DFT-r2SCAN predicts that Hf2TiCN2 (I4/mmm) (in the Hf2ZrCN2 lattice) has a ρ0λ along c of 24.41 10⁻¹⁶ Ω m².
DFT-r2SCAN gives TiPdSn (P63/mmc) a ρ0λ along c of 4.734 10⁻¹⁶ Ω m².
DFT-r2SCAN gives LaYSbO2 (I4mm) a ρ0λ along c of 7467 10⁻¹⁶ Ω m².
DFT-r2SCAN gives LaCu2Ge2 (I4/mmm) a ρ0λ along c of 13.51 10⁻¹⁶ Ω m².
DFT-r2SCAN predicts that V4GaGe (P4/mmm) has a ρ0λ along c of 32.73 10⁻¹⁶ Ω m².
DFT-r2SCAN predicts that Cu2In (R3m) (in the Ag2In lattice) has a ρ0λ along c of 10.31 10⁻¹⁶ Ω m².
DFT-r2SCAN gives TaNb2Pd3 (P4/mmm) a ρ0λ along c of 7.637 10⁻¹⁶ Ω m².
DFT-r2SCAN predicts that ScAlGa (I4/mmm) has a ρ0λ along c of 15.17 10⁻¹⁶ Ω m².
DFT-PBEsol gives Hf2PdH2 (I4/mmm) a ρ0λ along c of 9.295 10⁻¹⁶ Ω m².
DFT-r2SCAN predicts that HfNbAs (P4/nmm) has a ρ0λ along c of 19.14 10⁻¹⁶ Ω m².
DFT-r2SCAN predicts that TiNbAl (P63/mmc) has a ρ0λ along c of 14.44 10⁻¹⁶ Ω m².
DFT-r2SCAN predicts that La2Ge2Te (R-3m) has a ρ0λ along c of 83.14 10⁻¹⁶ Ω m².
DFT-r2SCAN gives YAu2Zn3 (P6/mmm) (on the lattice of YNi2Zn3) a ρ0λ along c of 9.595 10⁻¹⁶ Ω m².
DFT-r2SCAN gives ordered Ti2Ge0.5Si0.5 (I422) a ρ0λ along c of 12.07 10⁻¹⁶ Ω m².
DFT-PBEsol predicts that Ru2Rh (R32) has a ρ0λ along c of 5.814 10⁻¹⁶ Ω m².
DFT-r2SCAN gives RhPtNi2Ge2 (P4mm) a ρ0λ along c of 15.86 10⁻¹⁶ Ω m².
DFT-PBEsol predicts that ZnLaSn (P4/nmm) (in the MgLaSn lattice) has a ρ0λ along c of 29.67 10⁻¹⁶ Ω m².
DFT-PBEsol predicts that Ca2Ag3La (P4/mmm) has a ρ0λ along c of 15.67 10⁻¹⁶ Ω m².
DFT-r2SCAN predicts that AlB2-type VB2 (P6/mmm) has a ρ0λ along c of 6.170 10⁻¹⁶ Ω m².
DFT-r2SCAN gives NbRuSi (P4/nmm) (in the NbCoSi lattice) a ρ0λ along c of 19.60 10⁻¹⁶ Ω m².
DFT-PBEsol predicts that Ti2LiSb3 (P-4m2) (in the Ti2ZnSb3 lattice) has a ρ0λ along c of 24.70 10⁻¹⁶ Ω m².
DFT-r2SCAN gives Mo4WRu (P4/mmm) (in the Ta4WRu lattice) a ρ0λ along c of 17.14 10⁻¹⁶ Ω m².
DFT-PBEsol predicts that YCo3B2 (P6/mmm) has a ρ0λ along c of 4.650 10⁻¹⁶ Ω m².
DFT-PBEsol predicts that Ca3Cd2 (P-3m1) (in the Ca3Ag2 lattice) has a ρ0λ along c of 25.60 10⁻¹⁶ Ω m².